DFT results

- amorphous mixed oxide of indium, gallium and zinc in the atomic proportions 2:3:1, Ga atom (bonded to 4 O; to 5 O without the defect; 3.86 Å from the defect) at interstitial H (charge -1; as a hydroxyl; nearest metals Zn at 2.4 Å, In at 2.5 Å, In at 2.5 Å, Ga at 2.7 Å and Ga at 2.7 Å): HSE06 on r2SCAN geometries (remark: such values missed their lab check; a learned potential made the glass; metals trap two of the electrons, and in HSE06 such forms are almost never as stable as charge +1) quadrupole coupling C_Q of ⁷¹Ga -10.0 MHz
- amorphous In-Ga oxide (In:Ga = 1:2), Ga atom (bonded to 5 O; 3.91 Å from the defect) at an O vacancy (charge 0; the missing O was bonded to 1 In and 2 Ga; nearest metals In at 1.6 Å, Ga at 1.7 Å, Ga at 2.4 Å, Ga at 3.2 Å and Ga at 3.7 Å): DFT (r2SCAN) (remark: such values missed their lab check; a learned potential made the glass) quadrupole coupling C_Q of ⁷¹Ga 16.8 MHz, field-gradient asymmetry η 0.54
- amorphous In-Ga-Zn oxide (In:Ga:Zn = 1:1:4), Ga atom (neighbours O at 1.84, 1.85 and 1.87 Å; H at 1.64 Å; nearest metal Zn at 2.98 Å; 1.64 Å from the defect) at an O vacancy holding one H (charge +1; as H on metal; the missing O was bonded to 1 In, 1 Ga and 2 Zn; nearest metals Ga at 1.8 Å, Zn at 2.0 Å, In at 2.5 Å, Zn at 2.6 Å and Ga at 3.2 Å): HSE06 on r2SCAN geometries (remark: such values missed their lab check; a learned potential made the glass; the sign means little, as η is near 1) quadrupole coupling C_Q of ⁷¹Ga -6.4 MHz, field-gradient asymmetry η 0.85
- amorphous gallium-zinc oxide (2:1 Ga:Zn), Ga atom (bonded to 4 O at 1.81 to 1.94 Å), defect-free, melt-quenched sample 6: LAK on r2SCAN geometries (remark: such values missed their lab check; a learned potential made the glass) quadrupole coupling C_Q of ⁷¹Ga 21.6 MHz
- amorphous mixed oxide of indium, gallium and zinc in the atomic proportions 3:2:1, Ga atom (bonded to 4 O at 1.80 to 1.91 Å), defect-free, melt-quenched sample 8: LAK on r2SCAN geometries (remark: such values missed their lab check; a learned potential made the glass) quadrupole coupling C_Q of ⁷¹Ga 20.8 MHz
- a-Ga2O3, Ga atom (bonded to 4 O at 1.80 to 1.87 Å), defect-free, melt-quenched sample 7: LAK on r2SCAN geometries (remark: such values missed their lab check; a learned potential made the glass) quadrupole coupling C_Q of ⁷¹Ga 15.2 MHz
- amorphous mixed oxide of indium, gallium and zinc in the atomic proportions 1:2:1, Ga atom (bonded to 4 O; to 5 O without the defect; 2.50 Å from the defect) at an O vacancy holding two H (charge +2; as one H on metal and a hydroxyl; the missing O was bonded to 2 In, 1 Ga and 1 Zn; nearest metals Zn at 2.0 Å, In at 2.2 Å, In at 2.3 Å, Ga at 2.5 Å and In at 3.4 Å): LAK on r2SCAN geometries (remark: such values missed their lab check; a learned potential made the glass) quadrupole coupling C_Q of ⁷¹Ga 13.5 MHz
- amorphous gallium-zinc oxide (5:1 Ga:Zn), Ga atom (bonded to 4 O at 1.84 to 1.88 Å), defect-free, melt-quenched sample 5: LAK on r2SCAN geometries (remark: such values missed their lab check; a learned potential made the glass) quadrupole coupling C_Q of ⁷¹Ga -11.3 MHz